First-principles data

At the HISS+SOC level, the (010) surface of Ga3Al2As3Sb2 (space group Cm) (6.2 Å film) shows an ionization energy of 5.5 eV.

According to r²SCAN+rVV10, a two-dimensional (2D) nanosheet of In1 S3 Si1 (space group C2/m, #12) (1 layer) has an ionization energy of 6.3 eV.

At the r²SCAN level, the (010) surface of In3Al2As4Sb (space group Imm2) (6.4 Å film) shows an ionization energy of 4.9 eV.

According to SG4, the (010) surface of HgZnSe2 (space group Cm) (10.3 Å film) has an ionization energy of 5.3 eV.